r2SCAN+rVV10 predicts that the reaction Ta-O + HF → Ta-F + H-O of one molecule with one Ta-O bond in Ta2O5 glass (at the top of the barrier, for one 2.06 Å bond picked for a low TS, first shell of attacked Ta: 5 O, of leaving O: 2 Ta, angle at that O: 139°) (remark: a learned potential made the glass; the attacked bond doesn't fully break) has a Bader charge of the attacked Ta of 2.92 e, a Bader charge of the leaving O of -1.17 e, a Bader charge of the molecule's F of -0.80 e and a Bader charge of the transferred H of 0.78 e. r2SCAN+rVV10 gives the reaction Ta-N + H2O → Ta-OH + H-N of one molecule with one Ta-N bond in Ta3N5 glass (at the saddle point for one 2.06 Å bond chosen for a low-lying saddle, Ta under attack bound to 6 N, departing N bound to 3 Ta at 103° and 119° from the bond) (remark: a learned potential made the glass; other bonds change too; the attacked bond doesn't fully break) a Bader charge of the attacked Ta of 2.62 e, a Bader charge of the leaving N of -1.53 e, a Bader charge of the molecule's O of -1.28 e and a Bader charge of the transferred H of 0.58 e.